DFT results

r2SCAN+U predicts that the cerium actinium chromium oxide CeAc2CrO6 (space group No. 225) has a 4f orbital population per Ce atom (occupied states) of 1.3 and a band center ε_4f − EF of occupied Ce states of -0.93 eV.
DFT (r2SCAN) predicts that K2AmTeO6 (space group No. 225) has a 5s orbital population per Te atom (occupied states) of 0.7, a DOS-weighted average of E − E_VBM over occupied Te 5s states of -9.53 eV, a 5p orbital population per Te atom (occupied states) of 1.2, a DOS-weighted average of E − E_VBM over occupied Te 5p states of -5.66 eV, a 2p orbital population per O atom (occupied states) of 4.9 and a DOS-weighted average of E − E_VBM over occupied O 2p states of -2.55 eV.